Ni3Si [Pm-3m] / LDA / mean Fermi speed 1.726 10⁵ m/s
Mo2RhPt [Pmm2], -0.8% biaxial strain in the (100) plane / PBEsol (remark: doubtful) / mean Fermi speed 4.226 10⁵ m/s
Ag2AuCo [Pmm2] / optB88-vdW (remark: doubtful) / mean Fermi speed 2.483 10⁵ m/s
PbSnSbBi [R3m], at 1.5 GPa / r²SCAN+rVV10 (remark: doubtful) / mean Fermi speed 9.049 10⁵ m/s
rock-salt europium telluride / PBE / mean Fermi speed 1.437 10⁵ m/s / shear modulus (VRH average) 23.71 GPa / Young's modulus (Voigt–Reuss–Hill average) 57.76 GPa / elastic stiffness constant C11 91.86 GPa / elastic stiffness constant C12 5.31 GPa / elastic stiffness constant C44 15.47 GPa; vs experimental value: C11 = 93.6 GPa (77.6 K), C12 = 6.7 GPa (77.6 K), C44 = 16.3 GPa (77.6 K)
Ga2AgHf [P4/mmm], +3% biaxial strain in the (001) plane / PBE / mean Fermi speed 6.790 10⁵ m/s / average of the two in-plane principal stresses (tension taken as positive) 3.743 GPa
SnCdSe2 [P4mm] / LDA / mean Fermi speed 4.254 10⁵ m/s
Cd [R-3m] / r²SCAN+D3(BJ) (remark: doubtful) / mean Fermi speed 14.55 10⁵ m/s
δ-CuTi, +3.6% uniaxial strain along [100] / r²SCAN / mean Fermi speed 4.362 10⁵ m/s / strain energy per atom -3.238 meV atom⁻¹ / longitudinal stress in uniaxial tension (+) or compression (−) -0.294 GPa
TaW2 [P-3m1], on the lattice of W2Mo / LDA (VWN) (remark: doubtful) / mean Fermi speed 7.868 10⁵ m/s
ZrHfN2 [P-6m2] / PW91 (remark: doubtful) / mean Fermi speed 4.619 10⁵ m/s
B2 AlIr / PBEsol / mean Fermi speed 4.584 10⁵ m/s / shear modulus (VRH average) 100.4 GPa / Young's modulus (Voigt–Reuss–Hill average) 265.5 GPa / elastic stiffness constant C11 331.6 GPa / elastic stiffness constant C12 208.6 GPa / elastic stiffness constant C44 139.4 GPa